Simulation summary

According to DFT (PBEsol), tetragonal GaRuV in I4mm has a volume of 13.3 Å³ per atom. According to vdW-DF-C09, orthorhombic Sn2La2ZnMg in Immm has a volume of 26.7 Å³ per atom.